crystal & symmetry & case & theory & result & measured \\
\hline
molybdenum diphosphide (MoP$_{2}$) & Pnma & - & r2SCAN meta-GGA & modulus of rigidity 59 GPa; E-modulus 148 GPa & - \\
TaNiPd & P4/nmm & - & r2SCAN meta-GGA & crystallographic density D$_{x}$ 13.31 g/cm^3; formation energy with respect to competing phases 22 meV per atom; E$_{coh}$ 5.94 eV/atom; DOS at E$_{F}$ 0.39 per eV per atom & - \\
(110) PtCd surface & P2$_{1}$3 & - & r2SCAN meta-GGA & specific surface energy 1.05 J/m2 & - \\
Mg$_{2}$Cd$_{2}$TeS$_{3}$ & Pmn2$_{1}$ & - & r2SCAN+rVV10 & ΔH$_{f}$ -1.09 eV/atom & - \\
Mg$_{2}$CdTeSe$_{2}$ & Pmn2$_{1}$ & - & HSE06 hybrid DFT & computed VBM–CBM gap 1.94 eV & - \\
BaCd$_{2}$GeHgS$_{6}$ & Cc, No. 9 & (20$\bar{1}$) face & r2SCAN meta-GGA & specific surface energy 0.34 J/m2 & - \\
orthorhombic Y2TiO5 & Pnma & - & r2SCAN, of the electrons alone, at long wavelengths & refractive index 2.032; optical birefringence 0.045 & - \\
barium aluminum tantalate (Ba$_{2}$AlTaO$_{6}$) & R$\bar{3}$m & - & r2SCAN meta-GGA & total magnetic moment per atom 0.00 μB/atom & - \\
YZrTaN2 & P4/nmm & - & r2SCAN meta-GGA & total magnetic moment per atom 0.00 μB/atom & - \\
MoPd & P4/nmm & no spin & r2SCAN meta-GGA & crystallographic density D$_{x}$ 11.09 g/cm^3; DOS at E$_{F}$ 0.66 per eV per atom & - \\
Th$_{3}$Ir$_{4}$Si$_{4}$ & Immm & - & r2SCAN meta-GGA & average formation energy E$_{f}$ for a vacancy set 1.95 eV & - \\
bismuth tellurium iodide (BiTeI) & P3m1 & - & r2SCAN+D4 & crystallographic density D$_{x}$ 6.57 g/cm^3; formation energy with respect to competing phases -31 meV per atom & density = 6.91 g/cm³ \\
(100) PtGaSe surface & P2$_{1}$3 & - & r2SCAN meta-GGA & r2SCAN molecular adsorption energy of H$_{2}$O -0.53 eV & - \\
Hf$_{3}$Nb$_{2}$VGe$_{3}$ & P6$_{3}$/mcm & spin-paired calculation & r2SCAN meta-GGA & mean atomic volume 17.3 Å³/atom & - \\
(100) Zr$_{3}$Ni$_{5}$Pd$_{4}$ surface & Amm2 & - & RPBE & E$_{ad}$ of H using RPBE -0.62 eV; ΔE_CO* (RPBE) -1.45 eV; relative adsorption energy E$_{ad}$(H) − E$_{ad}$(CO) at the RPBE level 0.83 eV & - \\
Mn$_{2}$FeN$_{3}$ & P6$_{3}$/mmc & - & r2SCAN meta-GGA & crystallographic density D$_{x}$ 5.44 g/cm^3; formation energy with respect to competing phases 38 meV per atom; E$_{coh}$ 4.65 eV/atom; DOS at E$_{F}$ 0.14 per eV per atom & - \\
(010) CoBi$_{3}$ surface & P2$_{1}$/c & - & RPBE & E$_{ad}$ of H using RPBE 0.53 eV; ΔE_CH$_{3}$* (RPBE) 1.42 eV; relative adsorption energy E$_{ad}$(H) − E$_{ad}$(CH$_{3}$) at the RPBE level -0.88 eV & - \\
Ca$_{3}$HfP$_{2}$Se$_{2}$ & R$\bar{3}$m & - & r2SCAN+rVV10 & ΔH$_{f}$ -1.86 eV/atom & - \\
Y$_{4}$Th$_{2}$Zr$_{3}$O$_{14}$Br$_{2}$F$_{2}$ & P$\bar{3}$m1 & - & r2SCAN+rVV10 & computed E$_{g}$^dir 2.33 eV & - \\
CsLa4InTe4 & P2/m & - & r2SCAN+rVV10 & incompressibility 40 GPa & - \\
KGaPo$_{2}$ & I4/mcm & - & r2SCAN meta-GGA & mean atomic volume 35.0 Å³/atom & - \\
Cu$_{8}$Cd$_{7}$PdAl$_{8}$S$_{24}$ & P1 & - & r2SCANh & total magnetic moment per atom 0.04 μB/atom & - \\
(11$\bar{2}$0) NaGaGeO$_{4}$ surface & R3 & - & r2SCAN meta-GGA & specific surface energy 0.97 J/m2 & - \\
Mn2AuTe6 & Pnnm & - & r2SCAN meta-GGA & incompressibility 33 GPa & - \\